[r²SCAN+U+rVV10] monoclinic NiSeO₂ (C2, monoclinic): formation energy from the elements = -0.59 eV per atom
[r2SCAN] tetragonal CdAlRhS₄ (P4₁22, tetragonal): energy above the hull (EAH) = 0.0 meV/atom, cohesive energy of the solid = 4.07 eV per atom, density = 4.60 g cm⁻³
[r²SCAN+rVV10] orthorhombic BaCoSb₂ (Cmcm, orthorhombic): net magnetic moment μ = 0.00 μB/atom
[r²SCAN+rVV10] orthorhombic Tb₆CoTe₂ (Pmc2₁, orthorhombic): average volume of terbium atoms by Bader partitioning = 22.6 Å^3, average volume of cobalt atoms by Bader partitioning = 27.2 Å^3, average volume of tellurium atoms by Bader partitioning = 36.6 Å^3
[r2SCAN] monoclinic Ag₄OF₂ (C2/m, monoclinic): plasma frequency ωp = 0.96 eV, Fermi velocity vF (rms) = 3.46 ×10⁵ m/s, ρλ = 228 ×10⁻¹⁶ Ω m², lowest plasma frequency ωp = 0.56 eV, ωp,max = 1.45 eV, product of bulk resistivity and mean free path (ρ0λ) along the optimal axis = 117 ×10⁻¹⁶ Ω m²
[r²SCAN + SOC] monoclinic LaBS₃ (C2/m, monoclinic): valence-band spin splitting Δv = 0.00 meV, coefficient α of the SOC-induced valence-band spin splitting = 0.00 eV Å, spin splitting of the conduction band = 0.00 meV, conduction-band spin-splitting constant α = 0.00 eV Å
[r²SCAN+rVV10] orthorhombic La₃IrSe₂ (Fddd, orthorhombic), iridium-193 Mössbauer spectra: Ir IS vs. Ir metal = 3.77 mm/s
[r2SCAN] RhPd4Ag (Fddd): formation energy from the elements = 0.05 eV per atom